First-principles data

gaseous W(O)Et4⁻, doublet, anion of: tetraethyloxotungsten by ωB97X-D3(BJ) -> max. bond angle C-W-O 114 °